First-principles data

crystal, symmetry, case, functional, result
Al₄Co₃Rh, "P4/mmm, #123", uniaxial strain ε = +2.25% along [001], r2SCAN meta-GGA, "density of states within about 0.2 eV of the Fermi level 0.470 states/eV per atom; energy relative to the unstrained cell 4.719 meV/atom; uniaxial stress, positive in tension 5.451 GPa"
Ti₆Si₂BC, "C2/m, #12", (001) in-plane biaxial strain of +1%, DFT (PBEsol), "density of states within about 0.2 eV of the Fermi level 0.671 states/eV per atom; energy relative to the unstrained cell 2.604 meV/atom; mean in-plane stress, positive in tension 3.035 GPa"
Hg₂CdMgS₄, "P4mm, #99", -, BEEF-vdW, density of states within about 0.2 eV of the Fermi level 0.304 states/eV per atom
AgRu₄Ir, "P3m1, #156", -, DFT (PBEsol), density of states within about 0.2 eV of the Fermi level 0.865 states/eV per atom; shear modulus (Hill average) 128.9 GPa; Young's modulus (Hill average) 335.8 GPa; elastic constant C11 554.5 GPa; elastic constant C12 183.3 GPa; elastic constant C13 153.9 GPa
Ta3W2CN4, P3m1, -, r2SCAN meta-GGA, density of states within about 0.2 eV of the Fermi level 0.219 states/eV per atom
ZnCaSr₄, "P4/mmm, #123", (001) in-plane biaxial strain of -1.2%, optPBE-vdW, "density of states within about 0.2 eV of the Fermi level 1.148 states/eV per atom; energy relative to the unstrained cell 0.939 meV/atom; mean in-plane stress, positive in tension -0.326 GPa"
PdCo₃, "P-6m2, #187", ferromagnetic, MS0, density of states within about 0.2 eV of the Fermi level 0.676 states/eV per atom; mean Fermi velocity 3.925 10⁵ m/s; spin polarisation near the Fermi level -50.25 %; largest spin moment on one atom 1.948 μB
Pb3Si, Pmma, -, WC, density of states within about 0.2 eV of the Fermi level 0.266 states/eV per atom